Q: What does DFT-r2SCAN give for rhombohedral AlZnAsS (R3m)?
A: The bulk modulus is 74 GPa.

Task: estimate the r2SCAN+rVV10 result for Pmc21 AlInN2(110) [wurtzite (10-10)] with a P-3m1 NiTe2(0001) overlayer.
Answer: shortest distance across 2.27 Å and interface dipole 0.487 eV